First-principles data

TASK gives AgScSe₂ [P3m1, no. 156] a theoretical excess of the least direct gap over the band gap in TASK of 0.44 eV.
r2SCAN meta-GGA predicts that a (111)-oriented Co₃Pt₈ surface [C2/m, no. 12] has a surface energy of 2.06 J/m².
r2SCAN's bands fitted to HSE06's (with spin-orbit coupling) gives BaCu₂Te₂ [Pnma, no. 62] a band gap of the bands used, in HSE06 with spin-orbit coupling of 1.11 eV.
r2SCAN meta-GGA predicts that Sc₂TiO₅ [Amm2, no. 38] has an energy of formation of -3.66 eV per atom.